An O atom (bonded to 1 Ga and 2 Zn; 3.14 Å from the defect) at interstitial H (charge +1; as a hydroxyl; nearest metals Zn at 2.4 Å, Zn at 2.4 Å, Zn at 2.6 Å, Ga at 2.7 Å and Zn at 2.7 Å) in amorphous Ga-Zn mixed oxide with a molar Ga-to-Zn ratio of 1:1 was studied in LAK on r2SCAN geometries (remark: such values missed their lab check; a learned potential made the glass; includes a lasting rearrangement of the glass), where its quadrupole coupling C_Q of ¹⁷O equals 3.79 MHz.